Compound & Case & Functional & Remark & log10 of the backward rate constant in s⁻¹, including ZPE correction, at 125 °C & log10 of the backward rate constant in s⁻¹, including ZPE correction, at 400 °C \\
\hline
O vacancy near the amorphous HfO₂/amorphous InGaZn₄O₇ interface & 0.6 Å into the amorphous InGaZn4O7 from interface 1, total charge 0, reaction: the O vacancy + H2 → 2 H on its cations & RPBE + transition-state theory with a kT/h prefactor & one path at one site in one model; the H2 is bound to the site; the products have a lower arrangement; not checked against measurements & -4.1 & 3.1 \\
a regular O atom near the interface of amorphous SiO2 on amorphous InGaZnO4 & 2.2 Å into the amorphous InGaZnO4 from interface 1, total charge +1, reaction: O-H → H on another O, sought towards the channel's middle & r²SCAN + transition-state theory with a kT/h prefactor & one path at one site in one model; the products have a lower arrangement; not checked against measurements & 10.5 & 11.7 \\